Calculated properties

## clean iridium (111) surface, ordered monolayer of the carboxylic acid C11H5F17O2 (R-COOH → RCOO* + ½ H2, R = 1H,1H,2H,2H-perfluorodecyl), 1-molecule cell, 2.24 molecules/nm²
rev-vdW-DF2 results
remark: not checked against measurements
WF of the uncoated surface: 5.79 eV